Simulation summary

At the r2SCAN+U+rVV10 level, KVHCl2 in Cmcm shows an atomic volume of 21 Å³/atom.

According to r²SCAN, tetragonal UPa2Ge in No. 123 has an atomic volume of 22 Å³/atom.

At the r²SCAN level, orthorhombic Mn3Li2Cs3Se6 in No. 22 shows an atomic volume of 28 Å³/atom.

At the HSE level, cubic perovskite TlMnCl3 in Pm-3m shows an atomic volume of 26 Å³/atom.

At the GGA-PBE level, V5SnC3H in Pmn21 shows an atomic volume of 11 Å³/atom.

At the r²SCAN level, monoclinic Zn3Cu4 in No. 12 shows an atomic volume of 12 Å³/atom.

At the GGA-PBE level, monoclinic PbCs2Se2 in No. 15 shows an atomic volume of 45 Å³/atom.

According to r²SCAN, monoclinic AlCaSi in No. 12 has an atomic volume of 22 Å³/atom.

According to r²SCAN, triclinic AlInSi2O6 in No. 2 has an atomic volume of 16 Å³/atom.

According to r²SCAN, rhombohedral Be17Mn2 in No. 166 has an atomic volume of 8 Å³/atom.

According to r²SCAN, trigonal CeLi2As2 in No. 164 has an atomic volume of 22 Å³/atom.

At the r²SCAN level, orthorhombic Zr2Ag2F11 in No. 65 shows an atomic volume of 16 Å³/atom.

According to r²SCAN, X1-Pr2SiO5 has an atomic volume of 14 Å³/atom.

At the r²SCAN level, cubic SnCo4MnHf2 in No. 227 shows an atomic volume of 14 Å³/atom.

At the r²SCAN level, tetragonal Mn4Ca3Si4 in No. 139 shows an atomic volume of 19 Å³/atom.

At the r2SCAN+rVV10 level, monoclinic GdLi3Cl6 in No. 5 shows an atomic volume of 22 Å³/atom.